{"formula": "Ru8Al16H", "sg": "Pmm2", "case": "spin-unpolarized", "xc": "r2SCAN", "mean atomic volume [Å³ per atom]": 13.3}
{"formula": "BiCuI4", "sg": "P4122", "xc": "r2SCAN", "shear elastic modulus [GPa]": 9, "E [GPa]": 23}